Computed values

orthorhombic V$_6$MnRu (Amm2) was studied in r2SCAN, where its mean V Bader volume equals 11.4 Å^3, its mean Mn Bader volume equals 14.8 Å^3 and its mean Ru Bader volume equals 19.6 Å^3.